formula & system & method & Ga-P Wiberg bond order (bond to the leaving group) & intrinsic atomic orbital charge on the central Ga [e] & intrinsic atomic orbital charge on the leaving P [e] \\
\hline
TS2 for cleavage of the Ga–P bond of the GaP model cluster Ga(OH)$_{2}$(H$_{2}$O)-PH$_{2}$ by H$_{3}$PO$_{4}$ in water & 6 further explicit waters, etchant at 1 mol/L, a path on which the metal first binds the new group; at this point: H transfer & ωB97M-V/SMD//B3LYP-D4 & 0.77 & 1.12 & 0.03 \\